Computed values

According to PBE+D3(BJ), Bi_Se (next to 1 Pt and 2 Sn) in PtS₂Se₂Sn in Pm, no. 6 (1 in 8) has an energy of substitution of 1.17 eV.

According to DFT (PBEsol), Cu substituting for Zn in CdZnS2 in R3m (1 in 7) has an energy of substitution of 1.79 eV.